{"compound": "perovskite GaYO3", "system": "temperature: 300", "method": "DFT-r2SCAN", "proportion of heat-carrying phonon scattering due to four-phonon interactions in an r2SCAN BTE calculation at 300 K [%]": 5, "phonon mean free path at 50% cumulative lattice thermal conductivity at 300 K (BTE, r2SCAN) [nm]": 40.9}
{"compound": "AgGaTe2 (silver gallium ditelluride)", "space_group": "#26", "measured": "AgGaTe2 (chalcopyrite, I-42d): band gap 1.32 eV (300 K)", "method": "DFT-HSE06", "calculated E_g [eV]": 0.7}
{"compound": "KN3 (potassium azide)", "space_group": "#12", "method": "r2SCAN+rVV10", "magnetization M [μB/atom]": 0.0}
{"compound": "CsTaSe3", "space_group": "Cmc21", "method": "DFT-r2SCAN", "calculated E_g [eV]": 0.3}
{"compound": "NaHSe (sodium hydroselenide)", "space_group": "#160", "measured": "NaHSe (phase not stated): formation enthalpy -27.8 kcal/mol, or -0.402 eV/atom (298 K)", "method": "r2SCAN+rVV10", "formation enthalpy [eV atom⁻¹]": -0.7}
{"compound": "TlPdRbAs2", "space_group": "#63", "method": "r2SCAN+rVV10", "magnetization M [μB/atom]": 0.0}
{"compound": "ReMoTi", "space_group": "#164", "method": "DFT-r2SCAN", "density ρ [g cm⁻³]": 12.03, "energy above the lowest-energy combination of other phases [meV per atom]": 61, "crystal binding energy relative to isolated atoms [eV atom⁻¹]": 6.26, "electronic density of states at the Fermi level N(E_F) [per eV per atom]": 0.51}
{"compound": "ZrCu2S3", "space_group": "#51", "method": "DFT-r2SCAN", "calculated lowest direct bandgap [eV]": 0.28}
{"compound": "Al6Cu2Pd", "space_group": "#189", "method": "DFT-r2SCAN", "formation enthalpy [eV atom⁻¹]": -0.3}
{"compound": "2H-NbLiSe2", "space_group": "#194", "method": "optB86b-vdW", "density ρ [g cm⁻³]": 5.94}
{"compound": "Be(NO3)2", "space_group": "I-42d", "method": "BSE on r2SCAN", "Be K-edge XLD [Mb]": 15.900, "energy of the first Be K-edge peak below the conduction band minimum (BSE) [eV]": 3.3}
{"compound": "SnRh", "space_group": "#194", "method": "DFT-PBEsol", "density ρ [g cm⁻³]": 9.81, "electronic density of states at the Fermi level N(E_F) [per eV per atom]": 0.37}
{"compound": "PdSr2Na2", "space_group": "#139", "method": "DFT-r2SCAN", "lowest principal plasma energy [eV]": 3.54, "solar absorption efficiency of a flat surface [%]": 28, "localised surface plasmon Q factor (−ε_1/ε_2) for 633 nm light": 1.93, "R at 633 nm [%]": 76, "luminous transmittance in daylight (10 nm film) [%]": 65, "variation of reflectance R with polarisation at 633 nm [points]": 8}
{"compound": "Zn5Sr", "space_group": "#62", "method": "DFT-r2SCAN", "formation enthalpy [eV atom⁻¹]": -0.3}
{"compound": "NiP3 (nickel triphosphide)", "space_group": "#204", "method": "r2SCAN, Reuss's bound at 300 K", "Reuss bulk modulus K_R at 300 K (r2SCAN) [GPa]": 120.6}
{"compound": "LiAlC2N4", "space_group": "#12", "method": "DFT (LDA)", "formation enthalpy [eV atom⁻¹]": -0.7}
{"compound": "Bi2BaSb", "space_group": "#131", "method": "DFT-r2SCAN", "solar absorption efficiency of a flat surface [%]": 40, "localised surface plasmon Q factor (−ε_1/ε_2) for 633 nm light": 0.61, "R at 633 nm [%]": 54, "luminous transmittance in daylight (10 nm film) [%]": 41, "variation of reflectance R with polarisation at 633 nm [points]": 45}
{"compound": "SrRa2Br6", "space_group": "#139", "method": "r2SCAN+rVV10", "volume [A^3/atom]": 38}
{"compound": "BaRb2S2", "space_group": "#164", "method": "DFT-r2SCAN", "calculated lowest direct bandgap [eV]": 2.96}
{"compound": "BaTiO3", "space_group": "R3m", "method": "DD-r2SCANH with spin-orbit coupling", "DD-r2SCANH minimum direct gap minus fundamental gap [eV]": 0.21}
{"compound": "Cr2CsNS2", "space_group": "#25", "method": "r2SCAN+rVV10", "electron DOS mass [m_e]": 3.17, "effective electron mass m_n* in the direction of lowest mass [m_e]": 0.69, "maximum directional electron effective mass [m_e]": 3.27, "energy separation to the next conduction band at the CBM [eV]": 0.76, "density of states effective mass of holes m_dh [m_e]": 7.03, "hole effective mass in the lightest direction [m_e]": 3.51}
{"compound": "TiPdSb", "space_group": "F-43m", "method": "DFT-PBE", "magnetization M [μB/atom]": 0.3}
{"compound": "orthorhombic thallium monofluoride", "space_group": "#57", "measured": "density 8.23 g/cm³ (277 K)", "method": "DFT-r2SCAN", "density ρ [g cm⁻³]": 8.47, "energy above the lowest-energy combination of other phases [meV per atom]": -229}
{"compound": "GaEr3S6", "space_group": "#36", "method": "DFT-r2SCAN", "formation enthalpy [eV atom⁻¹]": -2.0}
{"compound": "zinc-blende beryllium selenide", "method": "at 0 K, r2SCAN", "largest linear electro-optic coefficient at constant strain [pm/V]": 0.43, "largest clamped electro-optic figure of merit n³r/ε with ε along the field [pm/V]": 0.75, "clamped Pockels figure of merit n³r maximised over direction [pm/V]": 5.6}
{"compound": "MoO3 (molybdic anhydride)", "space_group": "#6", "measured": "MoO3 (Pnma): highest zone-centre phonon 996 cm⁻¹ (298 K, b_u Mo-O stretch, infrared)", "method": "r2SCAN+rVV10", "remark": "without LO-TO splitting", "highest optical phonon frequency at Γ [cm⁻¹]": 1070}
{"compound": "Nd4CN3", "space_group": "#221", "method": "r2SCAN+rVV10", "volume [A^3/atom]": 17}
{"compound": "ScSbO3", "space_group": "#148", "method": "r2SCAN+D4", "calculated lowest direct bandgap [eV]": 4.11}
{"compound": "demicheleite-(Br) (bismuth thiobromide)", "measured": "density 6.83 g/cm³ (298 K, X-ray)", "method": "optB86b-vdW", "density ρ [g cm⁻³]": 6.51, "energy above the lowest-energy combination of other phases [meV per atom]": -34}
{"compound": "InSiTe3", "space_group": "#162", "method": "r2SCAN+rVV10", "volume [A^3/atom]": 31}
{"compound": "BiNiO3 (bismuth nickel oxide)", "space_group": "#161", "method": "DFT-r2SCAN", "volume [A^3/atom]": 11}
{"compound": "NiCuTm2O6", "space_group": "#146", "method": "derived from VASP (r2SCAN) and from harmonic phonons (PBEsol)", "ρc_v (PBEsol, harmonic, 298 K) [MJ/(m³·K)]": 3.14}